{"formula": "SrAsH", "sg": "P21/m", "case": "(110) surface, 6.3 Å film", "xc": "HSE06", "electron affinity χ [eV]": 2.15}
{"formula": "orthorhombic ordered CsCuS0.5Se0.5", "sg": "Amm2, No. 38", "case": "(010) slab, 10.7 Å film", "xc": "PBEsol", "electron affinity χ [eV]": 1.29}